1. rhombohedral BiSbSeTe2 [R3m, No. 160], nanosheet, 1L: PBE+D3 (remark: doubtful) CBM depth below vacuum 4.40 eV
2. MgTa2O6 [P42/mnm], Nb substituting for Ta, 1 in 8: DFT-PBE cell length a 4.774 angstrom, lattice constant c 9.249 angstrom, average nearest-neighbor distance at the 6-coordinate dopant site 2.000 angstrom, relative change in mean atomic volume -0.062 %
3. monoclinic ZnP2O6(001) slab [C2/c, No. 15], 9.5 Å thick layer: PW91 CBM depth below vacuum 4.65 eV
4. orthorhombic ZnAs(001) slab, 11.5 Å thick layer: DFT-r2SCAN CBM depth below vacuum 4.05 eV
5. tetragonal Ti2ZrHfO8 [I-4m2, No. 119], neutral Zr-on-Ti antisite (site 2 of 2), 36 atoms per supercell, pure elements as reference: DFT-r2SCAN (remark: doubtful: it includes the strain energy of another functional's geometry) formation energy 0.21 eV
6. hexagonal Nb4C2PS [P-6m2, No. 187], neutral C vacancy defect, in-plane strain: +2.4% biaxial, plane: (0001), cell size: 32 atoms, μ_i = μ_i(pure element): DFT-PBEsol (remark: doubtful: it includes the strain energy of another functional's geometry) formation energy 1.57 eV
7. trigonal SnSi4C3Ge2 [P3m1, No. 156], neutral Si vacancy defect (site 3 of 4), supercell size: 30 atoms: DFT (LDA) near-Fermi-level density of states (DOS, window half-width ≈ 0.4 eV) 0.246 states/eV per atom
8. Ga2TeSe [P3m1], sheet, 3 layers: DFT-r2SCAN (remark: doubtful) CBM depth below vacuum 3.71 eV
9. rock-salt BaS [Fm-3m], (110) surface, 13.7 Å film: DFT-PBEsol calculated direct band gap 1.888 eV [experiment: bulk BaS (NaCl structure, Fm-3m): smallest direct gap 3.94 eV (2 K, at X)]
10. InS, nanosheet: HSE06@PBE IP 6.93 eV
11. orthorhombic Ga3PAs2(010) slab [Imm2, No. 44], 17.8 Å thick layer: HSE06@PBE IP 5.35 eV
12. trigonal Zr2HfN3(10-10) slab [P-3m1, No. 164], 8.3 Å thick layer: DFT-PBEsol average nearest-neighbor distance 2.140 angstrom, height difference between the highest and lowest nuclei in the film 7.034 angstrom, shortest interatomic distance 2.020 angstrom
13. monoclinic TiGeSi(001) slab [C2/c, No. 15], 4.4 Å thick layer: DFT-PBE surface energy 1.52 J/m²
14. α-cristobalite SiO2(001) slab, 7.1 Å thick layer: PET-MAD-S 1.6 (machine-learned potential) surface energy 2.18 J/m² [experiment: SiO2 (amorphous): mean surface energy 0.27 J/m² (surface enthalpy)]
15. trigonal GaIn3Se3S [P3m1, No. 156], substitutional C on the Ga site, site fraction 1/4: revPBE+D3(BJ) (remark: doubtful: the moment doesn't fit the electron count, so bands are partly filled on this k-mesh) calculated energy of the lowest unoccupied state relative to the highest occupied state 0.000 eV
16. SiGe [P21/m], neutral Ge vacancy (next to 3 Ge and 1 Si), under +2% of biaxial strain in the (001) plane ({110} on the underlying cubic axes), 64-atom cell, Ge-rich: PET-OMat-S (machine-learned potential) formation energy 2.83 eV
17. orthorhombic MoNb3N4 [Pmm2, No. 25]: MACE-MPA-0 (machine-learned potential) formation enthalpy -0.88 eV/atom
18. ScGaO3 [C2/m], (100) surface, 12.5 Å film: DFT-PBE CBM depth below vacuum 2.93 eV
19. rhombohedral In5P4As [R3m, No. 160]: GFN1-xTB (tight binding) c44 19.62 GPa
20. calcite-type NiCO3, substitutional Au on the Ni site, site fraction 1/8: DFT-PBEsol cell length a 4.616 angstrom, lattice constant c 14.78 angstrom, average nearest-neighbor distance at the 6-coordinate dopant site 2.259 angstrom, relative change in mean atomic volume 3.947 %
21. trigonal ZnHg2S2Se(11-20) slab [P3m1, No. 156], 8.3 Å thick layer: PBEsol+D3(BJ) CBM depth below vacuum 4.73 eV
22. trigonal ZnHgSSe [P3m1, No. 156]: RPBE (remark: doubtful: so small a gap may close between the k-points) calculated E_gap 0.08 eV
23. tetragonal InCuTe2 [P-4m2, No. 115], nanosheet, 1L: PET-OMat-S+D3(BJ) (machine-learned potential) cleavage energy 0.48 J/m²
24. monoclinic W4S5Te3 [Pm, No. 6], neutral S vacancy defect (site 1 of 5), 24 atoms per supercell, pure elements as reference: PBE+D3(BJ) formation energy 3.93 eV